Computed values

Compound	Case	Theory	Remark	Result
O(Hf)3 dangling-bond defect near the a-HfO2/ML-MoS2 interface	1.5 Å into the a-HfO2 from interface 2	TASK	one site in one model; a metastable level in HSE06; the same calculation in HSE06 missed its lab check	Fermi level at the 0/-1 charge-state crossover, relative to the monolayer MoS2 VBM 0.12 eV
S on O's site near the interface of amorphous Al2O3 on monolayer MoS2	at a depth of 1.0 Å in amorphous Al2O3 from interface 1, 3-fold coordinated by Al	HISS	one site in one model; includes a wider rearrangement of the stack; not converged with the cell's size; the same calculation in HSE06 missed its lab check	Fermi level at the +2/0 charge-state crossover, relative to the monolayer MoS2 VBM 0.72 eV